Simulation summary

crystal  case  method  net spin on the atom (in its Voronoi cell) [electrons]
baddeleyite-type hafnium(IV) oxide  complex of an interstitial copper atom and a carbon-for-oxygen substitution, charge 0, spin 1/2, on the O site with 4 Hf at a mean 2.20 Å, about C1 symmetry, nucleus: Hf with 6 O at 2.04 to 2.31 Å and 1 C at 2.21 Å, 2.21 Å from the atom with the most spin  PBEsol on HSE06 geometries  0.012